DFT results

Al2InMgSr (Imm2), neutral interstitial O atom, 25-atom simulation cell by DFT (PBEsol) -> electronic density of states near the Fermi level (within about 0.4 eV) 0.300 states/eV per atom